r2SCAN predicts that Ir$_2$CoNi (C2/m) (+0.75% uniaxial deformation along [100]) has a mean atomic volume of 12.9 Å³ per atom.
PET-MAD-S 1.6 (machine-learned potential) gives Hf$_2$PtPd (P4/mmm) (remark: doubtful: it relaxed to a cell whose proportions differ from the given one's by over 8%) a bulk modulus B of 148 GPa.